Calculated properties

crystal & symmetry & functional & remark & calculated energy gap [eV] & lab value \\
\hline
Ac$_3$KGeTe$_3$ & P2$_1$/m & HSE & - & 0.46 & - \\
Nb5AlSb2 & I4/mcm & r²SCAN & - & 0.00 & - \\
Sr2BiAlO6 & R-3 & HSE & - & 2.51 & - \\
titanium dioxide(B) & - & HSE & - & 4.45 & band gap = 3.0 eV (TiO2 (B), n-type) \\
Zr$_2$ON$_2$ & C2/c & GGA-PBEsol & - & 1.70 & - \\
BeZnTe$_2$ & Pna2$_1$ & HSE & - & 2.76 & - \\
Sc$_4$BaK$_3$AsSe$_7$ & Cm & HSE & - & 1.64 & - \\
Cs$_3$TaO$_5$ & Pnma & r2SCAN+rVV10 & - & 4.21 & - \\
PdBaO$_2$ & Cmcm & HSE & - & 3.40 & - \\
ruthenium tetroxide & C2/c & HSE & - & 3.51 & - \\
double perovskite PtMgLa$_2$O$_6$ & - & HSE & - & 3.90 & - \\
CdMg$_2$F$_6$ & Pbcn & HSE & - & 6.94 & - \\
WTeS & Pnnm & HSE & - & 1.15 & - \\
Lu6PtCl10 & P-1 & HSE & - & 1.40 & - \\
MgWN2 & P63/mmc & HSE & - & 1.62 & - \\
ThTaN3 & Pmn21 & GGA-PBEsol & - & 0.79 & - \\
ordered RuGe$_{0.25}$Si$_{0.75}$ & R3 & HSE & - & 0.69 & - \\
SnMgNa$_2$Se$_4$ & I-42m & HSE & - & 2.53 & - \\
Tl$_2$Si$_4$O$_9$ & P6$_3$/m & DD-r2SCANH with spin-orbit coupling & - & 5.41 & - \\
Na2S·5H2O & Cmcm & HSE & - & 4.75 & - \\
Pb26BeS27 & Imm2 & r2SCAN+rVV10 & - & 0.74 & - \\
Al$_2$Cd$_{15}$Ca$_2$Si$_6$O$_{32}$ & P-1 & an optimally tuned hybrid with spin-orbit coupling & - & 4.22 & - \\
V$_5$Ag$_8$Na$_2$Rb$_3$Cs$_2$O$_{20}$ & I222 & HSE & - & 3.09 & - \\
ilmenite magnesium titanate & - & HSE & - & 5.37 & band gap = 3.7 eV (298 K) \\
Y$_2$Pb$_2$O$_7$ & Fd-3m & DD-r2SCANH with spin-orbit coupling & - & 2.88 & - \\
Heusler SnNi$_2$Mg & - & HSE & - & 0.00 & - \\
SmRbS$_2$ & R-3m & HSE & 4f levels left out & 3.18 & - \\
V$_6$Mg$_{17}$O$_{32}$ & R-3m & HSE & - & 4.02 & - \\
ordered Cd$_{0.75}$Zn$_{0.25}$Se & P-43m & HSE & - & 1.70 & - \\
CoAc$_2$Si & P-3m1 & r2SCAN+rVV10 & - & 0.00 & - \\
Ba$_{21}$OSe$_6$S$_8$F$_{12}$ & P31m & HSE & - & 3.05 & - \\
D019 GaFe$_3$ & - & r²SCAN & - & 0.00 & - \\